amorphous InGaZnO_x (In/Ga/Zn molar ratio 3/2/1), Zn atom (neighbours O at 1.93, 1.96 and 2.05 Å; nearest metal Ga at 2.48 Å; 2.25 Å from the defect) at an O vacancy (charge +1; the missing O was bonded to 1 In, 1 Ga and 2 Zn; nearest metals Ga at 1.9 Å, Zn at 2.2 Å, Zn at 2.2 Å, In at 2.4 Å and In at 3.5 Å) | HSE06 on r2SCAN geometries (remark: not checked against measurements; a learned potential made the glass; it may ionize in a larger cell; the isotropic part lacks core polarization; this form is never the stable one in HSE06) | isotropic ⁶⁷Zn hyperfine coupling 332 MHz | principal ⁶⁷Zn hyperfine value (smallest in size) 318 MHz | principal ⁶⁷Zn hyperfine value (middle in size) 320 MHz | principal ⁶⁷Zn hyperfine value (largest in size) 359 MHz
gas-phase reaction Hf(MeCp)2(CH3)2 + Si(NH2)4 → Hf(NHSi(NH2)3)(MeCp)(CH3)2 + MeCpH, second reactant: a molecular model of an amino group; surface modeled: silicon nitride; MeCpH: 1-methylcyclopentadiene | ωB97X-D3(BJ) (remark: the new group bends back onto the metal, which a surface may not allow) | reaction entropy at 298 K and 1 bar 29.5 J/(mol K) | zero-point contribution to the reaction enthalpy -3.9 kJ/mol